| Crystal | Symmetry | Case | Functional | Remark | Total formation energy of the relaxed residual defects [eV] |
|---|---|---|---|---|---|
| GaP | F-43m | Ga primary knock-on atom (PKA), E_recoil = 35.7 eV, single run, T = 0 K, N = 144 atoms, CN = 4 (P), PKA direction [1 1 0.17], 28° off the PKA→P bond vector, impact parameter b = 0.5 Å to Ga 3.8 Å ahead | DFT-r2SCAN | not checked against measurements; the atoms were still rearranging at a trajectory's end | 7.70 |